Calculated properties

Sr₂Sc₂(B₂O₅)(BO₃)₂ in P-1 / r²SCAN / calculated density 3.65 g cm⁻³ / energy relative to competing phases 0 meV per atom / energy of cohesion 6.73 eV atom⁻¹